{"compound": "CaO", "system": "pressure: 12 GPa", "method": "AFQMC", "B0 [GPa]": 153, "experimental value": "CaO (NaCl type, Fm-3m) at ambient pressure: bulk modulus 110 GPa"}
{"compound": "Cd₂HgZnTe₄", "space_group": "Pmm2", "method": "PBEsol", "B0 [GPa]": 43}
{"compound": "Sr2AuO2Br", "space_group": "R-3m", "method": "BEEF-vdW", "B0 [GPa]": 44}
{"compound": "Zr2ZnN", "space_group": "Cmcm", "method": "PET-OMat-S (machine-learned potential)", "B0 [GPa]": 128}